Calculated properties

According to MS2, Cs2PtGe2 [P-3m1] has an atomic volume of 45.0 A^3/atom.

According to MACE-MPA-0 (machine-learned potential), orthorhombic VCoO4 [Cmmm] ((100) biaxial strain, ε = +2%) has an atomic volume of 10.6 A^3/atom.

At the DFT (PBEsol) level, rhombohedral Mn3RuTe8 [R-3] shows an atomic volume of 21.2 A^3/atom.

According to DFT (PBEsol), CuAu-ordered GaAlN2 ((001) biaxial strain, ε = -2%) has an atomic volume of 10.7 A^3/atom.